First-principles data

formula & system & functional & remark & shortest bond length N-C [Å] & longest bond length N-C [Å] & bond length N-Hf [Å] & bond length N-Hf (to the surface) [Å] & height above the adsorbate-free surface's top heavy atom [Å] \\
\hline
HfO2(001) (monoclinic, hydroxylated, bridging OH at 7.6 nm⁻²) & N atom (in C11H24HfN3; bonded to 2 C and Hf, and to Hf of the surface) of reacted HfCp(NMe2)3 (turned into C11H24HfN3 (with H from the slab, on Hf and O)), θ = 0.95 nm⁻² & r2SCAN+rVV10 & other products may be lower & 1.47 & 1.48 & 2.16 & 2.48 & 1.3 \\